Computed values

[r²SCAN] W₃MoAl in C2/m: unscreened free-carrier plasma energy ħω_p = 3.57 eV, energy of the lowest plasmon mode = 23.77 eV, αs (opaque sample) = 43 %, luminous transmittance T_lum for a 10 nm thin film = 13 %, width of the hyperbolic frequency range = 0.00 eV, absorptive part ε2 of the interband dielectric function averaged from 800 to 2500 nm = 32
[r²SCAN] YMgGa in P63/mmc: mean Bader basin volume V_Bader of Y = 17.7 Å³, mean Bader basin volume V_Bader of Mg = 9.0 Å³, mean Bader basin volume V_Bader of Ga = 39.4 Å³
[r2SCAN+rVV10] C₁₇H₂₁BrO in P2₁: electron DOS effective mass = 2.9 m_e, electron effective density of states (Nc) at 300 K = 1.2e+20 cm^-3, energy separation between the two lowest conduction bands = 0.18 eV, valence-band hole effective mass = 4.4 m_e, mdh* = 6.9 m_e, valence band effective density of states Nv at 300 K = 4.5e+20 cm^-3
[r²SCAN] Ba2Ca3Al5Sn in P-6m2: 5p-projected electron count per Ba site in the occupied bands = 6.0, centre of gravity of the occupied Ba 5p states with respect to the Fermi energy = -14.18 eV, 3p-projected electron count per Al site in the occupied bands = 2.7, centre of gravity of the occupied Al 3p states with respect to the Fermi energy = -2.53 eV, 5s-projected electron count per Sn site in the occupied bands = 1.7, centre of gravity of the occupied Sn 5s states with respect to the Fermi energy = -6.78 eV
[r²SCAN] Li₃HF₂ in P3m1: formation energy relative to the convex hull = 53 meV/atom, cohesive energy = 3.69 eV/atom, density = 1.66 g/cm^3
[r2SCAN + spin-orbit coupling] Fe₄Al₂C in I4₁/amd: magnetocrystalline anisotropy constant = -0.66 MJ/m³, magnetic anisotropy ΔE = -0.081 meV per magnetic atom, spin magnetization μ₀M = 0.28 T
[r²SCAN] Cs₂SnAs₂O₆ in P3̄m1: mean atomic volume = 18.4 Å^3/atom
[r²SCAN] Cr₃Mn₂Ga₂ in R3̄m: size of the Ga NMR quadrupolar coupling CQ = 12.8 MHz, max. NQR freq. (Ga) = 6.39 MHz
[r²SCAN] Ba₂Cu₃VS₆ in C2/c: elastic modulus c44 = 18.8 GPa, elastic modulus c55 = 16.6 GPa, elastic modulus c66 = 19.5 GPa, elastic modulus c15 = -10.3 GPa, elastic modulus c25 = -5.1 GPa, elastic modulus c35 = -10.7 GPa
[r2SCAN+U] CaMn₂(P₂O₇)₂ in P1: bulk modulus B = 52 GPa
[r²SCAN] CaPt2Al2 in I4/mmm: imaginary part of the interband dielectric function at 3 eV = 5.0, imaginary part of the interband dielectric function at 5 eV = 4.4
[r²SCAN] gamma-TiCu in P4/nmm: N_3d(EF) of Ti in states/(eV·Ti atom) = 0.74, N_3d(EF) of Cu in states/(eV·Cu atom) = 0.057
[r²SCAN] Y2BiO2 in I4/mmm: yttrium electric field gradient (Vzz) = 5.46 ×10²¹ V/m², quadrupole asymmetry parameter for yttrium = 0.00, bismuth electric field gradient (Vzz) = -81.6 ×10²¹ V/m², quadrupole asymmetry parameter for bismuth = 0.00, size of the Bi NMR quadrupolar coupling CQ = 832 MHz, max. NQR freq. (Bi) = 139 MHz
[r²SCAN] AuZn3 in P63/mmc: DOS(EF) = 0.21 per eV per atom
[r2SCAN+rVV10] RbTlCuI₃ in Cmcm: formation energy per atom = -0.83 eV/atom
[r2SCAN+rVV10 shifted to the HSE06 gap] AgAsS₃ in Pnma: real part of the refractive index for E ∥ a at 589 nm = 2.89, refractive index at 589 nm for light polarized along b = 3.10, index of refraction along c at a wavelength of 589 nm = 2.79
[r2SCAN+U] CuMnRuO₆ in C2/c: DOS(EF) = 0.13 per eV per atom
[r²SCAN] SrYAu2Ge2 in P-3m1: strontium electric field gradient (Vzz) = -1.67 ×10²¹ V/m², quadrupole asymmetry parameter for strontium = 0.00, size of the Sr NMR quadrupolar coupling CQ = 12.3 MHz, max. NQR freq. (Sr) = 2.06 MHz, yttrium electric field gradient (Vzz) = 0.62 ×10²¹ V/m², quadrupole asymmetry parameter for yttrium = 0.00
[r²SCAN] AgBi₂VO₆ in R3: 3d-projected electron count per V site in the occupied bands = 2.9, occupied V 3d band centre relative to the VBM = -4.03 eV, 2p-projected electron count per O site in the occupied bands = 4.9, occupied O 2p band centre relative to the VBM = -3.26 eV
[r²SCAN] Hf₂RhAu in C2/m: elastic modulus c44 = 62.6 GPa, elastic modulus c55 = 64.0 GPa, elastic modulus c66 = 47.4 GPa, elastic modulus c15 = -0.1 GPa, elastic modulus c25 = -23.5 GPa, elastic modulus c35 = 6.4 GPa
[r2SCAN+rVV10] Sr₅Sb₄ in Cmce: electron DOS effective mass = 3.6 m_e, electron effective density of states (Nc) at 300 K = 1.7e+20 cm^-3, energy separation between the two lowest conduction bands = 0.00 eV, valence-band hole effective mass = 0.68 m_e, mdh* = 1.0 m_e, valence band effective density of states Nv at 300 K = 2.5e+19 cm^-3
[r2SCAN+rVV10] Nb₂Se₃S in P3m1 (remark: metallic, and in good metals electrons carry most of the heat): Pugh ratio (K/G) = 1.68, vl = 3.80 km s⁻¹, transverse sound velocity = 2.19 km s⁻¹, Debye velocity = 2.43 km s⁻¹, Debye temperature θD = 260 K, lower limit of lattice thermal conductivity = 0.59 W/m-K
[r2SCAN+rVV10] HgAlSe in P6̄m2: mean atomic volume = 26.9 Å^3/atom
[r²SCAN] Ni₃S₈ in R3̄: mean Bader charge on nickel atoms = 0.77 e, mean Bader charge on sulfur atoms = -0.29 e
[r²SCAN] Mn₇SnN₂ in P4/mmm: bulk resistivity times mean free path along the axis where the product is largest = 19.4 ×10⁻¹⁶ Ω m², transport spin polarisation = 3 %
[r²SCAN] Li₂CuNbS₄ in Pmn2₁: mean atomic volume = 20.6 Å^3/atom
[r²SCAN] TmAuIn in P6̄2m: 5p-projected electron count per In site in the occupied bands = 2.5, centre of gravity of the occupied In 5p states with respect to the Fermi energy = -2.99 eV
[r2SCAN+rVV10] PbCl2-type barium iodide: bulk modulus B = 24 GPa
[r²SCAN] Pd₆Cu₃Sn in P2₁/m: DOS at EF with SOC = 0.34 per eV per atom
[r²SCAN] MgNb₂Ir₃Sb₃ in Cc: elastic modulus c44 = 68.2 GPa, elastic modulus c55 = 69.8 GPa, elastic modulus c66 = 74.9 GPa, elastic modulus c15 = 5.8 GPa, elastic modulus c25 = -6.8 GPa, elastic modulus c35 = -0.9 GPa
[r²SCAN] Rb₈ThMo₆O₂₄ in C2/c: mean Bader charge on rubidium atoms = 0.89 e, mean Bader charge on thorium atoms = 2.87 e, mean Bader charge on molybdenum atoms = 2.67 e, mean Bader charge on oxygen atoms = -1.08 e
[r²SCAN] Mg₂RhZn in Cmcm: N_4d(EF) of Rh in states/(eV·Rh atom) = 0.26, N_3d(EF) of Zn in states/(eV·Zn atom) = 0.005